First-principles data

Pd$_{6}$MnCr in #123 (lattice fixed to that of CrMnNi$_{6}$) was studied in TPSS, where its computed VBM–CBM gap equals 0.00 eV.

Within v2-sregTM, NbOF$_{2}$ in #123 is found to have a computed VBM–CBM gap of 0.00 eV.

Within HSE06+D3, As$_{2}$OS$_{2}$ in #12 (remark: doubtful) is found to have a hole effective mass (harmonic mean over directions) of 1.005 m_0.

Within PBEsol, K3NbO8 in I-42m is found to have an enthalpy of formation of -1.46 eV/atom.